When tetragonal KFr<sub>2</sub>SbH<sub>2</sub>F<sub>4</sub> [I4/mmm] is calculated with r²SCAN, the E<sub>form</sub> is -1.82 eV atom⁻¹.